{"formula": "wurtzite CoO(0001) with 5.7 bridging OH per nm² (a model of cobalt's native oxide), carrying the product of O-H* + Mo(NMe2)4 → O-Mo(NMe2)3* + HNMe2", "case": "reaction Mo(NMe2)3* + H2 → MoH(NMe2)2* + HNMe2, 1.40 nm² cell", "xc": "r2SCAN+rVV10", "remark": "not checked against measurements; a higher saddle may lie on the way; the precursor's own reaction is doubtful; the reference surface relaxed to a lower form", "activation barrier (from the adsorbed state) [eV]": 0.74, "transition-state energy (relative to the separated reactants) [eV]": 0.63}
{"formula": "β-Si3N4(0001) with 6.0 OH and 6.0 NH per nm², carrying the product of O-H* + Mo(C6H6)2 → O-Mo(C6H6)(C6H6·H)*", "case": "reaction Mo(C6H6)(C6H6·H)* + H2 → Mo(C6H6·H)(H2)* + C6H6 (with the co-reactant's H-H bond parted), 1.50 nm² cell", "xc": "rev-vdW-DF2//r2SCAN+rVV10", "remark": "not checked against measurements; a lower path may exist; a structure isn't fully relaxed; its electronic state is in doubt; the saddle may be that of another motion; the slab has a lower form", "activation barrier (from the adsorbed state) [eV]": 1.02, "transition-state energy (relative to the separated reactants) [eV]": 0.93}
{"formula": "clean (111) facet of Cu", "case": "reaction C4H7O2* → C4H7O* + O* at a full inhibitor layer of butanoic acid (bound by nPrCOOH → C4H7O2* + ½ H2; 6.1 per nm²), 1.48 nm² supercell", "xc": "rev-vdW-DF2//r2SCAN+rVV10", "remark": "r2SCAN+rVV10 missed its lab check on layers' densities and losses", "activation barrier [eV]": 2.19}
{"formula": "OH-terminated wurtzite ZnO(0001) with a bridging hydroxyl density of 5.6 nm⁻²", "case": "reaction C4H9S* → C4H8 + SH* at a full inhibitor layer of butanethiol (bound by BuSH + OH* → C4H9S* + H2O; 5.5 per nm²), 1.44 nm² supercell", "xc": "r2SCAN+rVV10", "remark": "this method missed its lab check on layers' densities and losses; the polar slab has an unscreened field", "activation barrier [eV]": 2.81, "reaction energy (to the adsorbed products) [eV]": 0.97, "reaction energy (to the separated products) [eV]": 1.39, "desorption energy of the gaseous product [eV]": 0.42}
{"formula": "TiN(100) (clean surface)", "case": "reaction Mo(cht)(CO)3 → C10H7MoO3* + H* (by C-H scission, on the surface's metal atoms; Mo(cht)(CO)3 = tricarbonyl(cycloheptatriene)molybdenum) at a full inhibitor layer of pyridine (bound by pyridine → C5H4N* + ½ H2; 4.5 per nm²), 1.78 nm² supercell", "xc": "rev-vdW-DF2//r2SCAN+rVV10", "remark": "not checked against measurements; a higher saddle may lie on the way; its electronic state is in doubt", "activation barrier (from the adsorbed state) [eV]": 3.28}
{"formula": "Si0.5Ge0.5(100), with OH on each dimer's Si and H on its Ge, on alternate sides of the row", "case": "reaction Ge-H* + MoOCl4 → Ge-Cl* + MoHOCl3, 1.22 nm² cell", "xc": "rev-vdW-DF2//r2SCAN+rVV10", "remark": "r2SCAN+rVV10 missed its lab check on barriers; an electron probably moves on adsorption; one random arrangement of the alloy", "activation barrier (from the adsorbed state) [eV]": 1.00}
{"formula": "bare Pnma-NiSi(010) (b < a, c)", "case": "reaction Ru(EtCp)2 → Ru(EtCp)* + EtCp* (Ru(EtCp)2 = bis(ethylcyclopentadienyl)ruthenium) at a full inhibitor layer of aniline (bound by aniline → C6H6N* + H*; 2.7 per nm²), less one molecule per cell,, 1.13 nm² supercell", "xc": "r2SCAN+rVV10", "remark": "not checked against measurements; crowded by its periodic images; from a constrained structure, not a true saddle; the slab has a lower form", "activation barrier (from the adsorbed state) [eV]": 1.10}
{"formula": "amorphous SiO2 with 4.1 OH per nm²", "case": "reaction O-H* + Mn(iPr-amd)2 → O-Mn(iPr-amd)* + HiPr-amd (Mn(iPr-amd)2 = bis(N,N'-diisopropylacetamidinato)manganese) at a full inhibitor layer of (dimethylamino)trimethylsilane (bound by SiMe3(NMe2) + H* → SiC3H9* + C2H7N; 2.8 per nm²), less one molecule per cell,, 1.45 nm² cell", "xc": "r2SCAN+rVV10", "remark": "not checked against measurements; crowded by its periodic images; one patch of a glass that a learned potential made; the slab has a lower form", "activation barrier (from the adsorbed state) [eV]": 0.59}